First-principles data

bare (111)-oriented Cu$_2$O surface, recoil ejection of Cu from the surface, kick along the outward normal to the Cu atom, which has 1 Cu-O bond to the surface and lies 1.23 Å below the highest atom, 1.24 nm² cell at 0 K, one trajectory after a recoil of 4.418 eV by r²SCAN molecular dynamics (remark: may be off, as the trajectory didn't conserve energy well) => potential energy gain after 138.57 fs 3.50 eV, potential energy gain after 174.57 fs 3.73 eV, potential energy gain after 219.57 fs 3.70 eV
gaseous diborane (B2H6), B atom (bonded to 4 H and B; one of 2 alike), isolated molecule by CCSD(T) with a fixed core hole on r²SCAN+rVV10 geometries => ΔBE(B 1s) vs. gas-phase BCl$_3$ (reference B bonded to 3 Cl) -3.26 eV
bare Cu(111) slab, C atom (bonded to H and 2 C; one of 3 alike) of intact adsorbed benzaldehyde, coverage 1.14 per nm² by r²SCAN ΔSCF on r²SCAN+rVV10 geometries (remark: not checked against measurements) => core-level C 1s binding-energy shift (relative to C bonded to H and 2 C in gaseous benzaldehyde, a mean over 3 such atoms, after adding the adsorbate-free surface's work function) -1.58 eV, initial-state part of the C 1s shift (relative to C bonded to H and 2 C in gaseous benzaldehyde, a mean over 3 such atoms, after adding the adsorbate-free surface's work function) 1.57 eV, final-state (screening) part of the C 1s shift (relative to C bonded to H and 2 C in gaseous benzaldehyde, a mean over 3 such atoms, after adding the adsorbate-free surface's work function) -3.15 eV
hydrogen loss from adsorbed CH$_3$OH (CH$_3$OH* → CH$_3$O* + H*) on the Si/Ti-terminated C54-TiSi$_2$(131) slab with bulk axes a < b < c by harmonic transition-state theory on rev-vdW-DF2 (remark: this method missed its lab check on barriers) => log10 of the rate constant of the forward reaction in s⁻¹ at 200 °C 10.1, log10 of the rate constant of the forward reaction in s⁻¹ at 300 °C 10.7, log10 of the rate constant of the forward reaction in s⁻¹ at 400 °C 11.0, 300 °C reverse rate constant per site at unit coverages, log10(k/s⁻¹) 2.5, log10 of the reaction probability per gas-surface collision at 300 °C 0.0
amorphous oxide with a metal composition of In:Ga:Zn = 3:1:1, O atom (bonded to 4 In; 3.44 Å from the defect) at an O vacancy holding two H (charge +2; as one H on metal and a hydroxyl; the missing O was bonded to 1 In and 2 Ga; nearest metals Ga at 1.9 Å, Ga at 2.2 Å, In at 2.8 Å, In at 3.4 Å and In at 3.5 Å) by DFT (r2SCAN) (remark: not checked against measurements; a learned potential made the glass; without the cell's charged background, about 0.2 eV higher per unit of positive charge; with the core hole its sign may differ) => initial-state ΔBE(O 1s) vs. the O mean in the defect-free film 0.30 eV, initial-state O 1s core-level shift (CLS) from the same atom's binding energy in the pristine structure 0.31 eV
amorphous As2Se3, reaction Se-Se + HF → Se-F + H-Se of one molecule with one Se-Se bond, mean over 3 typical bonds by rev-vdW-DF2 on r²SCAN+rVV10 geometries (remark: barely checked against measurements; a learned potential made the glass; probably about 0.2 eV too low, to judge by coupled cluster on molecules; many such bonds gave no path; at some sites the attacked bond doesn't fully break) => transition state energy E$_{TS}$ (referenced to the free gas and pristine glass) 1.45 eV, energy barrier relative to the most stable pre-reaction complex at the bond 1.78 eV
Cl-substituted α-quartz SiO$_2$(0001) (1.4 O nm⁻² removed from the clean siloxane surface, 2 Cl added per O removed), 1.44 nm² cell by r²SCAN+rVV10 (remark: a rebuilt layer, which a real surface needn't reach; from a provisional projection) => average ICOHP of the intact Si–O back bonds before surface modification (lifted surface Si bonded to 1 added Cl) -9.12 eV, post-modification average ICOHP of the intact back-bonds to O from a raised surface Si coordinated to 1 added Cl -8.67 eV
cubic GaAl$_3$P$_4$ in P-43m, #215, interstitial nickel, an ordered alloy by hybrid DFT (HSE06) (remark: a lower state may be missing; this method missed its lab check) => upper limit of the stable charge-state range 1 e, lowest stable charge state 0.00 e
ClF$_3$/β-Si$_3$N$_4$(0001) adsorption system, bare surface, coverage 0.67 per nm², reacted: split into Cl (on N) and 3 × F (on Si), 3 Cl-F bonds opened by r²SCAN+rVV10 (remark: the surface is metastable, as it has a lower form) => QTAIM net charge on the adsorbate's original atoms -2.57 e, vacuum-level change caused by the adsorbate 0.33 eV, adsorbate magnetic moment, Hirshfeld spin analysis, magnitude 0.00 Bohr magnetons
amorphous In-Zn oxide (In:Zn = 1:5), O atom (bonded to 1 In and 3 Zn; 3.43 Å from the defect) at an O vacancy with one H 2.2 Å away (charge -1; as H on metal; the missing O was bonded to 4 Zn; the metals nearest to the vacant site are Zn at 1.6 Å, Zn at 1.6 Å, Zn at 1.9 Å, Zn at 2.3 Å and Zn at 3.4 Å) by HSE06 on r²SCAN geometries (remark: such values missed their lab check; a learned potential made the glass; it may ionize in a larger cell; metals trap two of the electrons, and in HSE06 such forms are almost never as stable as charge +1) => ¹⁷O quadrupolar coupling constant C_Q 1.73 MHz
GaN (hexagonal, P63mc) with 6.25% Sn occupancy on the N site (2.7×10²¹ cm⁻³), periodic array of neutral dopants, at the undoped r2SCAN lattice, no spin-orbit coupling by LAK on r²SCAN geometries (remark: not checked against measurements) => calculated band-centre energy of the second-lowest majority-spin gap-state band, referenced to the VBM 1.69 eV, calculated lower band edge of the next-to-lowest majority-spin impurity band in the gap, above E$_V$ 1.43 eV, calculated E$_{top}$ of the second-lowest majority-spin gap impurity band, referenced to E$_V$ 2.92 eV, occupation of the second majority-spin in-gap impurity band counted up from the lowest 97 %, Sn-projected weight of the second-lowest majority-spin impurity band within the bandgap 35 %, neighbor-atom character around Sn of the second-lowest in-gap impurity band in the majority-spin channel 24 %
amorphous oxide with a metal composition of In:Ga:Zn = 5:1:6, Ga atom (neighbours O at 1.82, 1.85, 1.86 and 1.87 Å; nearest metal Zn at 2.94 Å), defect-free, quenched sample 7 by LAK ΔSCF on r²SCAN geometries (remark: not checked against measurements; a learned potential made the glass) => ΔBE(Ga 2p) relative to the Ga mean in the defect-free film -0.08 eV
bare GaN(10-10), C atom (in C4H13N2Si; bonded to 3 H and N; C-N 1.49 Å; one of 2 alike) of reacted SiH(NMe2)3 (split into C4H13N2Si (on Ga and N) and C2H6N (on Ga)), coverage 1.01 per nm² by r²SCAN on r²SCAN+rVV10 geometries (remark: other products may be lower) => ground-state Bader charge of C 0.29 e, final-state Bader charge of C, including the core-hole charge -0.80 e, number of electrons gained by the adsorbate on core-hole formation from Bader analysis, which overestimates the charge transfer 0.18, range of initial-state C 1s core-level shifts among like atoms (max − min) 0.21 eV
4H-SiC (P63mc) with Mg on 6.25% of the C sites (3.0×10²¹ cm⁻³), periodic array of neutral dopants, site beside 4 Si (quasi-cubic), at the undoped r2SCAN lattice, site symmetry 1, no spin-orbit coupling by TASK on r²SCAN geometries (remark: not checked against measurements; the structure may be peculiar to so small a cell; another form is close in energy, and other methods may prefer it) => calculated second in-gap impurity band from the bottom, centroid E − E$_{VBM}$ 2.48 eV, calculated onset of the second-lowest impurity band in the band gap above the VBM 2.25 eV, calculated top of the second-lowest impurity-state band lying in the gap relative to the valence band maximum 2.66 eV, filling of the second-lowest impurity band in the gap 100 %, percentage of the second-lowest gap impurity band residing on the Mg atom 5 %, fraction on the neighbours of Mg of the second-lowest impurity band in the gap 43 %
amorphous ternary oxide containing gallium and zinc in a mole ratio of 1 to 1, O atom (bonded to 2 Ga and 1 Zn; 3.78 Å from the defect) at interstitial H (charge -1; as a hydroxyl; nearest metals Zn at 2.4 Å, Zn at 2.4 Å, Zn at 2.6 Å, Zn at 2.7 Å and Zn at 3.2 Å) by DFT (r2SCAN) (remark: such values missed their lab check; a learned potential made the glass; metals trap two of the electrons; includes a lasting rearrangement of the glass) => ¹⁷O quadrupolar coupling constant C_Q 5.87 MHz, asymmetry parameter η of the electric field gradient tensor 0.79
amorphous oxide with a metal composition of In:Ga:Zn = 1:4:1, Ga atom (bonded to 6 O at 1.91 to 2.26 Å), defect-free, quenched sample 4 by DFT (r2SCAN) (remark: such values missed their lab check; a learned potential made the glass) => ⁷¹Ga C_Q 16.3 MHz, asymmetry parameter η of the electric field gradient tensor 0.55
amorphous ternary oxide containing gallium and zinc in a mole ratio of 1 to 5, O atom (neighbours Ga at 1.81 Å (which has 4 O), Zn at 1.91 Å (4 O), Zn at 2.01 Å (4 O)), defect-free, quenched sample 2, 1 eV broadening, energy scale calibrated to ZnO's measured peak by LAK with a full core hole on r²SCAN geometries (remark: not checked against measurements; a learned potential made the glass) => cross section at the 1st of 2 maxima in the O K-edge NEXAFS spectrum 1.14 Mb, σ$_{peak}$ (O K-edge, 2nd of 2 peaks) 0.37 Mb
the gas-phase protolysis Al(N(CH3)2)3 + HBr → Al(N(CH3)2)2Br + HN(CH3)2 by r²SCAN-D4//ωB97X-D3(BJ) => ΔH$_{rxn}$ at 298 K -80.6 kJ mol⁻¹
substitutional La_Si near the interface of Si$_4$O$_5$N$_2$ with an Si(001) substrate, 1.5 Å into the amorphous Si4O5N2 from interface 2, at a site bonded to 1 N + 3 O by DFT (r2SCAN) (remark: one site in one model; one charge is only metastable; the same calculation in HSE06 missed its lab check) => +1/0 trap level above the silicon valence band edge -0.42 eV
zinc-blende InP in F-43m, #216, germanium atom occupying a phosphorus lattice site, net spin 1 μB at charge 0 and 0 μB at charge -1 by hybrid DFT (HSE06) (remark: such barriers missed their lab check, and real ones can be far lower) => classical activation energy for electron capture at charge 0, from the CC diagram 0.47 eV
amorphous In-Ga-Zn oxide (In:Ga:Zn = 1:1:2), O atom (bonded to 1 In, 1 Ga and 2 Zn; 2.91 Å from the defect) at an O vacancy holding one H (charge -1; as H on metal; the missing O was bonded to 1 In, 1 Ga and 2 Zn; nearest metals In at 1.7 Å, Zn at 2.1 Å, Zn at 2.2 Å, Ga at 2.6 Å and Ga at 3.5 Å) by HSE06 on r²SCAN geometries (remark: such values missed their lab check; a learned potential made the glass; metals trap two of the electrons, and in HSE06 such forms are almost never as stable as charge +1) => ¹⁷O quadrupolar coupling constant C_Q 4.43 MHz
gaseous Y(NMe2)2(OH), name: bis(dimethylamido)(hydroxo)yttrium by ωB97M-V without VV10//ωB97X-D3(BJ) (remark: not checked against measurements) => mean static electronic polarizability ⟨α⟩ 17.4 Å^3
amorphous oxide with a metal composition of In:Ga:Zn = 1:2:1, O atom (bonded to 2 In and 2 Ga; 3.54 Å from the defect) at an O vacancy holding two H (charge +2; as one H on metal and a hydroxyl; the missing O was bonded to 2 In, 1 Ga and 1 Zn; nearest metals Zn at 2.0 Å, In at 2.2 Å, In at 2.3 Å, Ga at 2.5 Å and In at 3.4 Å) by DFT (r2SCAN) (remark: not checked against measurements; a learned potential made the glass; without the cell's charged background, about 0.2 eV higher per unit of positive charge; with the core hole its sign may differ) => initial-state ΔBE(O 1s) vs. the O mean in the defect-free film 0.24 eV, initial-state O 1s core-level shift (CLS) from the same atom's binding energy in the pristine structure 0.12 eV
reaction Al(C2H5)(Cp)* → Al(C2H5)* + (Cp)* on Al/Cu-terminated η2-CuAl(001) (axes b < c < a) by optB88-vdW//rev-vdW-DF2 (remark: the same calculation in rev-vdW-DF2 missed its lab check) => barrier height from the adsorbed reactant to the transition state 0.01 eV
amorphous ternary oxide containing indium and zinc in a mole ratio of 1 to 2, Zn atom (bonded to 3 O; to 4 O without the defect; 1.63 Å from the defect) at an O vacancy with one H 2.9 Å away (charge -1; as H on metal; the missing O was bonded to 1 In and 3 Zn; the metals nearest to the vacant site are Zn at 1.5 Å, Zn at 1.6 Å, Zn at 1.9 Å, In at 2.7 Å and In at 2.9 Å) by LAK on r²SCAN geometries (remark: such values missed their lab check; a learned potential made the glass; metals trap two of the electrons, and in HSE06 such forms are almost never as stable as charge +1) => ⁶⁷Zn quadrupolar coupling constant C_Q 10.0 MHz
4H-SiC, sodium atom occupying a carbon lattice site, 4H polytype, hexagonal (h) C site, charge +2, 1 unpaired electron, Na relaxed off the site, like an interstitial beside a vacancy, no free-carrier scattering, 1e20 defects/cm³, averaged over directions by PBEsol (partly with r²SCAN force constants) + T-matrix and Boltzmann transport (remark: the same calculation in r2SCAN missed its lab check on dopants that give free carriers; the defect's scattering is probably a little low; leaves out scattering by the defect's spin or reorientation; may not be converged in the phonon mesh; from a small supercell, whose images affect the defect strongly; rough, as a distortion around the defect is nearly unstable; sensitive to a small gap between the defect's levels) => relative lowering of the 300 K lattice thermal conductivity 69 %, defect contribution to the thermal resistivity at 300 K 5.2 m K/kW
ZrC in Fm-3m, Sn migration by the vacancy mechanism, on Zr's site, paired with a vacancy of Zr by RPBE on r²SCAN geometries (remark: not checked against measurements) => E$_b$(solute–vacancy), with E$_b$ > 0 for attraction 2.49 eV
Al(CH$_3$)$_3$F* → Al(CH$_3$)$_3$* + F* on C-precovered, Al-terminated Al$_3$Ta(110) (8.6 C/nm²), 1.4 nm² cell by harmonic transition-state theory on optB88-vdW//rev-vdW-DF2 (remark: the same calculation in rev-vdW-DF2 missed its lab check on clean surfaces' barriers; the surface itself rearranges; the layer rearranges into a lower form than its reference; the layer has a lower arrangement that the search missed; counts from the reactant's rearranged layer; may include a further rebuilding of the surface; further bonds break past the saddle) => log10 of the rate constant of the forward reaction in s⁻¹ at 200 °C 4.6, log10 of the rate constant of the forward reaction in s⁻¹ at 300 °C 6.3, log10 of the rate constant of the forward reaction in s⁻¹ at 400 °C 7.6
bare aluminum (111) substrate, band of the bend of CH bonded to two C (the 6th highest in wavenumber of 6 such; 2 modes per cell) at the reacting site after the step RuCp2 → Ru(C5H5)* + C5H5*, 1.1 nm² cell by rev-vdW-DF2 (remark: not checked against measurements; the product may have lower forms) => infrared intensity per cell for polarization perpendicular to the surface 32 km/mol
freestanding Hf$_{0.5}$Zr$_{0.5}$O$_2$ membrane with (001) faces and 6 cation layers, derived from the antipolar orthorhombic Pbca polymorph, indexed on a 10.0 × 5.2 × 5.1 Å cell, Hf and Zr in alternate planes, bare, doped with 1 Sr for Hf and 1 O vacancy per 53 Å² cell, dopants in the middle layers by r²SCAN+rVV10 (remark: not checked against measurements; the doped film is only metastable) => effective coordination number averaged over Sr sites 7.3, mean strontium bond length ⟨d⟩ 2.476 angstrom, avg. Sr partial charge (Bader) 1.59 e, shortest Sr–V_O distance 2.07 angstrom, mean change of the bond vectors well away from the dopants 0.13 angstrom
fluorinated ZnO(10-10) (wurtzite) with F at 11.9 per nm², surface Zn atom (bonded to 3 F and O, and to Cl of the adsorbate; 1.3 Å below the adsorbate-free surface's top heavy atom) beside reacted TaCl5 (split into Cl4Ta (on F, O and Zn) and Cl (on Zn)), coverage 0.75 per nm² by r²SCAN ΔSCF on r²SCAN+rVV10 geometries (remark: its lab check passed, but had no case like this; the surface is metastable, as it has a lower form; its calibration, in a metal, may not carry over; other products may be lower) => Zn 2p3/2 core ionization energy (relative to the vacuum level of the surface with no adsorbate, calibrated using one experimental peak) 1028.53 eV
Co(acac)2 adsorbed on Si-terminated CoSi2(111) precovered with 8.1 H per nm², 1.49 nm² cell, acac: acetylacetonate by RPBE//rev-vdW-DF2 (remark: the same calculation in rev-vdW-DF2 missed its lab check on clean surfaces; the layer has a lower arrangement that the search missed) => adsorption energy, with more negative values meaning stronger binding 0.73 eV